First-principles data

2H-MoS2 (P63/mmc) with Te on 1% of the S sites (3.7×10²⁰ cm⁻³), bulk layered crystal, periodic array of neutral dopants, at the undoped r2SCAN+rVV10 lattice, no spin-orbit coupling
functional: LAK on r2SCAN+rVV10 geometries
remark: not checked against measurements
shift of the valence band edge on doping (aligned at the host's cores): 0.003 eV
spectral weight kept by the valence band edge: 100 %
share of the valence band edge on Te: 0.3 %
shift of the conduction band edge on doping (aligned at the host's cores): -0.013 eV
spectral weight kept by the conduction band edge: 98 %
share of the conduction band edge on Te: 0.7 %

AlSb (F-43m) with Te on 6.25% of the Sb sites (1.1×10²¹ cm⁻³), periodic array of neutral dopants, at the undoped r2SCAN+rVV10 lattice, no spin-orbit coupling
functional: HSE06 on r2SCAN geometries
remark: not checked against measurements
shift of the valence band edge on doping (aligned at the host's cores): -0.105 eV
spectral weight kept by the valence band edge: 97 %
share of the valence band edge on Te: 2.7 %
shift of the conduction band edge on doping (aligned at the host's cores): -0.113 eV
spectral weight kept by the conduction band edge: 91 %
share of the conduction band edge on Te: 6.5 %

InGaZnO4 (R3m) doped with yttrium to 7.7×10²⁰ atoms/cm³ (6.25% of the indium sites), crystal with separate Ga and Zn layers, neutral dopants in a periodic supercell, undoped r2SCAN lattice parameters, without SOC
functional: TASK on r2SCAN geometries
remark: not checked against measurements
shift of the valence band edge on doping (aligned at the host's cores): 0.000 eV
spectral weight kept by the valence band edge: 99 %
share of the valence band edge on Y: 0.1 %
shift of the conduction band edge on doping (aligned at the host's cores): 0.075 eV
spectral weight kept by the conduction band edge: 97 %
share of the conduction band edge on Y: 0.4 %

Si3Ge:Bi (P-4m2, [Bi] = 1.9×10²⁰ cm⁻³, 0.521% of Si sites), ordered-alloy crystal, periodically repeated neutral dopant, C2v site next to 2 Si and 2 Ge, fixed undoped r2SCAN cell, no spin–orbit coupling
functional: r2SCAN meta-GGA
remark: not checked against measurements; another form is close in energy, and other methods may prefer it
shift of the valence band edge on doping (aligned at the host's cores): -0.008 eV
spectral weight kept by the valence band edge: 99 %
share of the valence band edge on Bi: 0.5 %
shift of the conduction band edge on doping (aligned at the host's cores): -0.017 eV
spectral weight kept by the conduction band edge: 99 %
share of the conduction band edge on Bi: 0.6 %

GaSb (space group F-43m) doped with Se to 1.1×10²¹ cm⁻³ (6.25% substitution of Sb), periodic dopant array, charge state q = 0, cell fixed to the undoped r2SCAN+rVV10 lattice, no SOC
functional: r2SCAN meta-GGA
remark: not checked against measurements
shift of the valence band edge on doping (aligned at the host's cores): -0.150 eV
spectral weight kept by the valence band edge: 94 %
share of the valence band edge on Se: 2.4 %
shift of the conduction band edge on doping (aligned at the host's cores): -0.381 eV
spectral weight kept by the conduction band edge: 85 %
share of the conduction band edge on Se: 4.0 %

AlAs (space group F-43m) doped with Zn to 1.4×10²¹ cm⁻³ (6.25% substitution of Al), periodic charge-neutral doping, pristine r2SCAN lattice constants, SOC not included
functional: LAK on r2SCAN geometries
remark: not checked against measurements
shift of the valence band edge on doping (aligned at the host's cores): 0.188 eV
spectral weight kept by the valence band edge: 90 %
share of the valence band edge on Zn: 5.2 %
shift of the conduction band edge on doping (aligned at the host's cores): 0.118 eV
spectral weight kept by the conduction band edge: 99 %
share of the conduction band edge on Zn: 2.6 %

ZnSe (F-43m) with Ga on 1.56% of the Zn sites (3.4×10²⁰ cm⁻³), periodic array of neutral dopants, at the undoped r2SCAN lattice, no spin-orbit coupling
functional: r2SCAN meta-GGA
remark: not checked against measurements
shift of the valence band edge on doping (aligned at the host's cores): -0.017 eV
spectral weight kept by the valence band edge: 99 %
share of the valence band edge on Ga: 0.1 %
shift of the conduction band edge on doping (aligned at the host's cores): -0.100 eV
spectral weight kept by the conduction band edge: 90 %
share of the conduction band edge on Ga: 7.2 %

4H-SiC (space group P6₃mc) in which Mn replaces 6.25% of the C atoms (3.0×10²¹ cm⁻³), periodic dopant array (neutral), hexagonal site, first shell 4 Si, lattice not relaxed for doping (undoped r2SCAN), Cs point group at the site, without SOC
functional: TASK on r2SCAN geometries
remark: not checked against measurements; another form is close in energy, and other methods may prefer it
shift of the valence band edge on doping (aligned at the host's cores): -0.218 eV
spectral weight kept by the valence band edge: 69 %
share of the valence band edge on Mn: 7.6 %
spin splitting of the valence band edge (minority minus majority): -0.007 eV

4H-SiC:Ti (P63mc, 1.56% of C sites, [Ti] = 7.6×10²⁰ cm⁻³), neutral dopants periodically arranged on quasi-cubic sites (4 Si neighbors, C_s symmetry), undoped lattice constants from r2SCAN, SOC omitted
functional: LAK on r2SCAN geometries
remark: not checked against measurements
shift of the valence band edge on doping (aligned at the host's cores): -0.081 eV
spectral weight kept by the valence band edge: 87 %
share of the valence band edge on Ti: 1.3 %
shift of the conduction band edge on doping (aligned at the host's cores): 0.047 eV
spectral weight kept by the conduction band edge: 66 %
share of the conduction band edge on Ti: 22 %

GaN (P63mc) with Y on 1.39% of the Ga sites (6.1×10²⁰ cm⁻³), periodic array of neutral dopants, at the undoped r2SCAN lattice, no spin-orbit coupling
functional: r2SCAN meta-GGA
remark: not checked against measurements
shift of the valence band edge on doping (aligned at the host's cores): -0.020 eV
spectral weight kept by the valence band edge: 99 %
share of the valence band edge on Y: 0.5 %
shift of the conduction band edge on doping (aligned at the host's cores): 0.026 eV
spectral weight kept by the conduction band edge: 98 %
share of the conduction band edge on Y: 0.5 %

scandium-doped R3m InGaZnO4 with a dopant concentration of 1.4×10²¹ cm⁻³ (11.1% of the gallium sites), crystal with separate Ga and Zn layers, neutral dopants in a periodic supercell, undoped r2SCAN lattice parameters, without SOC
functional: r2SCAN meta-GGA
remark: not checked against measurements
shift of the valence band edge on doping (aligned at the host's cores): 0.005 eV
spectral weight kept by the valence band edge: 99 %
share of the valence band edge on Sc: 0.3 %
shift of the conduction band edge on doping (aligned at the host's cores): 0.134 eV
spectral weight kept by the conduction band edge: 96 %
share of the conduction band edge on Sc: 0.9 %

Hf-doped Zn2SnO4 (P4122), 6.25% Hf_Zn, 1.5×10²¹ cm⁻³, ordered neutral dopants, site CN = 6 (O neighbors), undoped-host lattice (r2SCAN), site sym. 2, w/o SOC
functional: TASK on r2SCAN geometries
remark: not checked against measurements; another form is close in energy, and other methods may prefer it
shift of the valence band edge on doping (aligned at the host's cores): -0.110 eV
spectral weight kept by the valence band edge: 84 %
share of the valence band edge on Hf: 0.2 %
shift of the conduction band edge on doping (aligned at the host's cores): -0.183 eV
spectral weight kept by the conduction band edge: 99 %
share of the conduction band edge on Hf: 1.2 %

SiGe (space group F-43m) doped with Se to 1.5×10²¹ cm⁻³ (6.25% substitution of Si), neutral dopants periodically arranged in the ordered alloy, cell fixed to the undoped r2SCAN one, site point group -43m, spin-orbit interaction omitted
functional: HSE06 on r2SCAN geometries
remark: not checked against measurements; its carriers are neither clearly free nor bound
shift of the valence band edge on doping (aligned at the host's cores): -0.192 eV
spectral weight kept by the valence band edge: 93 %
share of the valence band edge on Se: 3.6 %

SiGe (space group F-43m) doped with Be to 1.5×10²¹ cm⁻³ (6.25% substitution of Ge), non-SOC calculation, ordered alloy host at its undoped r2SCAN lattice constants, periodic neutral impurity array
functional: TASK on r2SCAN geometries
remark: not checked against measurements
shift of the valence band edge on doping (aligned at the host's cores): 0.326 eV
spectral weight kept by the valence band edge: 95 %
share of the valence band edge on Be: 4.9 %
shift of the conduction band edge on doping (aligned at the host's cores): 0.165 eV
spectral weight kept by the conduction band edge: 97 %
share of the conduction band edge on Be: 0.5 %

InAlP2 in space group P-4m2 doped to 6.8×10²⁰ cm⁻³ with Te on the P sublattice (3.12% of sites), non-SOC calculation, ordered alloy host at its undoped r2SCAN lattice constants, periodic neutral impurity array
functional: r2SCAN meta-GGA
remark: not checked against measurements
shift of the valence band edge on doping (aligned at the host's cores): -0.039 eV
spectral weight kept by the valence band edge: 99 %
share of the valence band edge on Te: 3.1 %
shift of the conduction band edge on doping (aligned at the host's cores): -0.067 eV
spectral weight kept by the conduction band edge: 94 %
share of the conduction band edge on Te: 1.6 %

GaAs (F-43m) with F on 3.12% of the As sites (6.9×10²⁰ cm⁻³), ordered neutral dopants, lattice constants fixed at pristine r2SCAN values, dopant site symmetry mm2, SOC neglected
functional: LAK on r2SCAN geometries
remark: not checked against measurements
shift of the valence band edge on doping (aligned at the host's cores): -0.081 eV
spectral weight kept by the valence band edge: 87 %
share of the valence band edge on F: 0.4 %
shift of the conduction band edge on doping (aligned at the host's cores): 0.060 eV
spectral weight kept by the conduction band edge: 74 %
share of the conduction band edge on F: 0.1 %